| compound | symmetry | theory | cell volume per atom [A^3/atom] |
|---|---|---|---|
| Ba2Cu2AmNbO8 | P4/mmm | r2SCAN+U | 13.4 |
| Pb3As2Te2S4 | R-3m | r2SCAN+rVV10 | 25.9 |
| Ba6Ir2Ag | P-31m | DFT-r2SCAN | 45.0 |
| MnTi2S6 | C2/m | r2SCAN+rVV10 | 19.4 |
| Tl3BiNp2S6 | C2/m | r2SCAN+rVV10 | 27.1 |
| Ba4RhRe2O12 | R3m | DFT-r2SCAN | 14.3 |
| TlPbBr2Cl | Cmcm | r2SCAN+rVV10 | 32.6 |
| Rb3La2NpTe6 | C2/m | r2SCAN+rVV10 | 39.9 |